Calculated properties

Calculations on a Hf-site vacancy (V_{Hf}) in hafnia (HfO2) (space group Pca21) (charge -1, spin 1/2, about C1 symmetry, nucleus: Hf with 7 O at 2.05 to 2.31 Å, 4.16 Å from the atom with the most spin) with PBEsol on HSE06 geometries (remark: the state is in doubt; the electron may be partly the host's own) yield a spin-up minus spin-down electron count in the atom's Voronoi cell of 0.000 electrons. With r²SCAN, we obtain for O vacancy near the amorphous HfO2/amorphous In2O3 interface (6.5 Å into the amorphous In2O3 from interface 1, total charge 0, reaction: the O vacancy + H2 → 2 H on its cations) (remark: one path at one site in one model; more than one step, with one saddle converged; only H's modes are counted; not checked against measurements) a zero-point energy contribution to the forward reaction barrier for hydrogen (¹H) of -0.137 eV, a zero-point energy of the transition state minus that of the reactant state, with deuterium of -0.097 eV, a zero-point shift of the backward barrier, protium of -0.096 eV, a ΔZPE‡_rev (D) of -0.068 eV, a ZPE correction to ΔE_rxn with ordinary hydrogen (protium) of -0.041 eV and a reaction-energy shift from zero-point motion for ²H of -0.029 eV.